Calculated properties

When the (012) surface of Ag3InI6 (P21) is calculated with r2SCAN+rVV10 (remark: perhaps lowered by a distortion), the γ_surf is 0.21 J m⁻².
When Rb3SnO3(NH2) (P-1) is calculated with r2SCAN meta-GGA, the ΔEf is -1.19 eV atom⁻¹.
When Zr27Ti26MoC54 (P-1) is calculated with r2SCAN meta-GGA, the ρ is 5.90 g/cc, the signed distance to the hull of all other phases (positive above) is 64 meV atom⁻¹, the cohesive energy per atom is 7.32 eV atom⁻¹ and the density of states at the Fermi level is 0.15 per eV per atom.
When Cs2AgVS4 (Fddd, No. 70) is calculated with r2SCAN meta-GGA, the r2SCAN-calculated ε_inf is 4.14.
We ran r2SCAN meta-GGA on the simple cubic BaBiO3(310) surface (remark: perhaps lowered by a distortion) and found that its γ_surf is 0.55 J m⁻².
We ran r2SCAN meta-GGA on an oxygen interstitial defect in YZrN2 (R-3m, No. 166) and found that its binding energy Eb of one inserted O atom is 1.76 eV, its effective volume of one added oxygen atom is 12.1 Å3 and its M_tot(host cell + one O atom) − M_tot(host cell) is 0.00 μ_B.
We ran r2SCANh on wurtsalt ZnZrN2 and found that its net magnetization is 0.00 μB/atom.
We ran r2SCAN+rVV10 on BiCuSb14Te24 (Cm, No. 8) and found that its incompressibility is 32 GPa.
We ran r2SCAN meta-GGA on HfTaPd6 (P6_3/mmc, No. 194) and found that its cell volume per atom is 15.5 Å3/atom.
When stannite-type Cu2HgSnTe4 is calculated with r2SCAN+rVV10, the cell volume per atom is 29.7 Å3/atom.
When the HfMoNi6(001) surface (Pmm2, No. 25) is calculated with r2SCAN meta-GGA (remark: on the second side of (001), next to Hf and Ni), the E_ads(dissociated H2, adjacent fragments, r2SCAN) is -1.45 eV.
We ran r2SCAN meta-GGA on MgNiSi2 (P21/m) and found that its ΔEf is -0.30 eV atom⁻¹.